Calculated properties

| compound | symmetry | case | theory | remark | result | lab value |
|---|---|---|---|---|---|---|
| In4GaAlSb6 | P3m1, no. 156 | - | PET-OMAD-S (machine-learned potential) | - | shear modulus (Hill average) 21.38 GPa; Young's modulus (Hill average) 55.15 GPa; elastic constant C11 73.18 GPa; elastic constant C12 31.62 GPa; elastic constant C13 24.21 GPa; elastic constant C33 86.97 GPa | - |
| ScGe2BiSe5 | P3m1, no. 156 | - | rev-vdW-DF2 | - | volume 25 Å³/atom | - |
| Ruddlesden–Popper Sr3V2O7 | - | - | revPBE | - | formation energy -2.8 eV/atom | - |
| fluorite-type CoSi2 | Fm-3m | +2% biaxial strain in the (001) plane | r2SCAN | - | density of states within about 0.2 eV of the Fermi level 0.320 states/eV per atom; mean Fermi velocity 7.892 10⁵ m/s | - |
| cubic VN | - | - | PBEsol | without LO-TO splitting | highest zone-center phonon 391 cm-1 | - |
| KBiHf2O6 | Pmm2, no. 25 | - | r2SCAN | doubtful | hole mass (harmonic mean over directions) 1.728 m_e | - |
| TlPbCl2Br | Pmma, no. 51 | - | PBEsol | - | hole mass (harmonic mean over directions) 0.384 m_e | - |
| Th2CoAu3 | P-6m2, no. 187 | - | r2SCAN | - | formation energy -0.5 eV/atom | - |
| BaSrPI | R3m, no. 160 | - | PBE | without LO-TO splitting | highest zone-center phonon 215 cm-1 | - |
| Nb2AlC MAX phase | P63/mmc, no. 194 | under biaxial strain of +2% in the (11-20) plane | PBEsol | - | strain normal to the (11-20) plane -1.233 % | - |
| CaCd2As2 | P-3m1, no. 164 | under biaxial strain of -1.5% in the (0001) plane | PBEsol+D3 | - | lowest optical phonon at the zone centre (negative if imaginary) 69.95 cm⁻¹ | - |
| SiGe7 | Pmm2, no. 25 | (001) biaxial strain, ε∥ = +1%, ε⊥ = 0 | Tersoff (force field) | - | energy relative to the unstrained cell 2.666 meV/atom; mean in-plane stress, positive in tension 1.879 GPa | - |
| ScLuO3 | R-3c, no. 167 | - | PBEsol | - | theoretical band gap 2.9 eV | - |
| In4PbSiP4 | Amm2 | - | PBEsol | - | volume 23 Å³/atom | - |
| tetragonal K2SnCl6 | P4/mnc | +3% uniaxial strain along [001], other dimensions held | PBE | - | electron effective mass 0.77 m_e | - |
| Co3NiSi4 | R3, no. 146 | lattice parameters set to Co3PtSi4 values | LDA | - | density of states within about 0.2 eV of the Fermi level 0.419 states/eV per atom | - |
| AsTaBr8 | P2/m, no. 10 | - | HSE06@PBE | - | theoretical band gap 1.2 eV | - |
| Sr4PdO6 | R-3c | - | PBEsol | - | theoretical smallest direct gap 1.544 eV | - |
| Nb2CN | Imma, no. 74 | - | LAK | - | density of states within about 0.4 eV of the Fermi level 0.343 states/eV per atom | - |
| 3C-SiC | - | under biaxial strain of +1% in the (001) plane | GFN1-xTB (tight binding) | - | hole mass (harmonic mean over directions) 0.868 m_e; energy relative to the unstrained cell 2.432 meV/atom; mean in-plane stress, positive in tension 3.416 GPa | unstrained SiC (3C, F-43m): hole mass = 0.45 m_e |
| Na2CaSe2 | Ibam, no. 72 | - | PBEsol | - | volume 30 Å³/atom | - |
| LuPdIn | P-62m, no. 189 | under biaxial strain of -1% in the (0001) plane | PBEsol | - | volume 20 Å³/atom | - |
| PbSnO2 | Cmc21, no. 36 | - | rVV10 | - | hole mass (harmonic mean over directions) 1.583 m_e | - |
| SrV6O16 | Amm2, no. 38 | - | r2SCAN | - | largest spin moment on one atom 0.000 μB | - |
| HfTi2NbSi4 | Pmmm | -1.2% biaxial strain in the (001) plane | MACE-MPA-0 (machine-learned potential) | - | volume 15 Å³/atom | - |
| HfMoN2 | P-6m2 | - | PBEsol | - | density 10.16 g/cm³; mean distance to the nearest neighbour 2.084 Å; lattice constant a 3.610 Å; lattice constant c 4.379 Å; mean distance from the Mo site to its 4 nearest neighbours 2.110 Å | - |
| Mg2CdZn3O6 | P3m1 | - | MACE-MPA-0 (machine-learned potential) | without LO-TO splitting | highest zone-center phonon 563 cm-1 | - |
| pyrite-type PdSb2 | - | - | r2SCAN | without LO-TO splitting | highest zone-center phonon 189 cm-1 | - |
| wurtzite AlP | P63mc | - | HSE06 | - | theoretical band gap 2.8 eV | AlP (phase not stated): band gap = 2.45 eV (approximate) |
| AgCuGa2Se4 | I-4 | -1.5% uniaxial strain along [110] | PBEsol | - | lattice constant c 11.28 Å; density 5.713 g/cm³; mean distance to the nearest neighbour 2.424 Å; shortest distance from Ga to its first shell of neighbours 2.424 Å; longest distance from Ga to its first shell of neighbours 2.441 Å; mean transverse strain 0.490 % | - |
| AgNi3In2 | P-6m2, no. 187 | - | PBEsol | - | volume 16 Å³/atom | - |
| litharge (PbO) | - | - | PBEsol+D3(BJ) | doubtful | hole mass (harmonic mean over directions) 2.523 m_e | - |